Simulation summary

| Formula | System | Theory | Density of states within about 0.4 eV of the Fermi level [states/eV per atom] |
|---|---|---|---|
| FeSi-type AlPd | Sn replacing Pd, substitution level 1/32 | TM | 0.173 |